crystal & system & method & remark & result \\
\hline
the reaction Zn(C2H5)* + RuOF4* → Zn(C2H5)F* + RuOF3* on Ru(0001) & - & optB88-vdW//rev-vdW-DF2 & the same calculation in rev-vdW-DF2 missed its lab check; a lower minimum lies just before the saddle & ETS − EIS, with the reactants adsorbed separately as the initial state 0.11 eV \\
α-phase Al₂O₃(0001) surface after hydroxylation, with an areal density of bridging OH of 15.3 nm⁻² & reaction O-H* + O-SiH2(NEt2)* → (O)2SiH2* + HNEt2 (later ligand exchange; following O-H* + SiH2(NEt2)2 → O-SiH2(NEt2)* + HNEt2; the grafted Si is bonded to one O of the surface), 1.37 nm² supercell & transition-state theory on HSE06-D3(BJ)//r2SCAN+rVV10 & r2SCAN+rVV10 missed its lab check on barriers; a higher saddle may lie on the way & log10 of the rate constant in s⁻¹ at 100 °C 2.6; log10 of the rate constant in s⁻¹ at 200 °C 4.6; log10 of the rate constant in s⁻¹ at 300 °C 5.9; log10 of the rate constant in s⁻¹ at 400 °C 6.8 \\